Calculated properties

| crystal | case | theory | remark | Na 1s XPS chemical shift vs. Na on the Cd site (q = -1) [eV] | initial-state contribution to the Na 1s core-level shift relative to substitutional Na on the Cd site in charge state -1 [eV] | final-state contribution to the Na 1s core-level shift relative to Na on the Cd site in charge state -1 [eV] |
|---|---|---|---|---|---|---|
| zinc-blende CdTe | Hᵢ-Na_Cd pair, charge 0, atom: Na with 6 Te at 2.98 to 3.62 Å and 3 Cd at 3.28 Å, part of the defect | r2SCAN ΔSCF | such values missed their lab check, which had only other elements | 1.12 | 1.05 | 0.07 |